Crystal, Symmetry, Case, Method, Result
ordered W0.5Mo0.5S0.5Te1.5, No. 156, -, LDA, calculated maximum gap around the Fermi energy 0.210 eV; calculated HOMO-LUMO energy gap ΔE_HL 0.210 eV
germanium monosulfide, -, "neutral S vacancy (V_S) in a sheet, supercell of 32 atoms", HSE03, calculated maximum gap around the Fermi energy 1.390 eV; calculated HOMO-LUMO energy gap ΔE_HL 1.390 eV
cubic perovskite CsCdF3, Pm-3m, -, GGA-PBE, calculated maximum gap around the Fermi energy 3.234 eV; calculated HOMO-LUMO energy gap ΔE_HL 3.234 eV
Al6P2AsSb3, No. 25, "neutral Al antisite on the P site (Al_P) (site 2 of 2), supercell of 24 atoms", PBE0+D3(BJ), calculated maximum gap around the Fermi energy 0.389 eV; calculated HOMO-LUMO energy gap ΔE_HL 0.000 eV; net magnetic moment of the simulation cell (spin only) 2 μB; largest local spin magnetic moment μ_spin 0.271 μB